Simulation summary

## gaseous HCN, name: hydrogen cyanide
ωB97M-V//ωB97X-D3(BJ) results
N 2p share of the orbital emptied by vertical ionization: 52 %
C 2p share of the orbital emptied by vertical ionization: 44 %
share of the orbital emptied by vertical ionization that lies outside the free atoms' occupied shells: 4 %
root-mean-square radius of the orbital emptied by vertical ionization: 1.0 Å

## gaseous Sn(NH2)4, name: tetraamidotin
ωB97M-V//ωB97X-D3(BJ) results
N 2p share of the orbital emptied by vertical ionization: 98 %
root-mean-square radius of the orbital emptied by vertical ionization: 2.1 Å

## gaseous GeH3(NCO), name: (isocyanato)germane
ωB97M-V//ωB97X-D3(BJ) results
N 2p share of the orbital emptied by vertical ionization: 51 %
O 2p share of the orbital emptied by vertical ionization: 31 %
H 1s share of the orbital emptied by vertical ionization: 12 %
root-mean-square radius of the orbital emptied by vertical ionization: 1.8 Å

## gaseous N2H4, name: hydrazine
ωB97M-V//ωB97X-D3(BJ) results
N 2p share of the orbital emptied by vertical ionization: 88 %
H 1s share of the orbital emptied by vertical ionization: 6 %
N 2s share of the orbital emptied by vertical ionization: 6 %
root-mean-square radius of the orbital emptied by vertical ionization: 1.3 Å

## gaseous SnCl(NH2)2, name: diamidochlorotin
ωB97M-V//ωB97X-D3(BJ) results
N 2p share of the orbital emptied by vertical ionization: 36 %
Sn 5s share of the orbital emptied by vertical ionization: 25 %
Sn 5p share of the orbital emptied by vertical ionization: 24 %
Cl 3p share of the orbital emptied by vertical ionization: 10 %
share of the orbital emptied by vertical ionization that lies outside the free atoms' occupied shells: 4 %
root-mean-square radius of the orbital emptied by vertical ionization: 2.0 Å

## gaseous Mo(NtBu)2(NMe2)2, name: bis(tert-butylimido)bis(dimethylamido)molybdenum
ωB97M-V//ωB97X-D3(BJ) results
N 2p share of the orbital emptied by vertical ionization: 81 %
H 1s share of the orbital emptied by vertical ionization: 15 %
root-mean-square radius of the orbital emptied by vertical ionization: 2.4 Å

## gaseous Si(NEt2)2, name: bis(diethylamido)silicon
ωB97M-V//ωB97X-D3(BJ) results
N 2p share of the orbital emptied by vertical ionization: 45 %
Si 3s share of the orbital emptied by vertical ionization: 19 %
Si 3p share of the orbital emptied by vertical ionization: 18 %
C 2p share of the orbital emptied by vertical ionization: 7 %
H 1s share of the orbital emptied by vertical ionization: 6 %
root-mean-square radius of the orbital emptied by vertical ionization: 2.1 Å

## gaseous GaCl(NMe2), name: chloro(dimethylamido)gallium
ωB97M-V//ωB97X-D3(BJ) results
N 2p share of the orbital emptied by vertical ionization: 70 %
H 1s share of the orbital emptied by vertical ionization: 17 %
Ga 4p share of the orbital emptied by vertical ionization: 5 %
root-mean-square radius of the orbital emptied by vertical ionization: 1.5 Å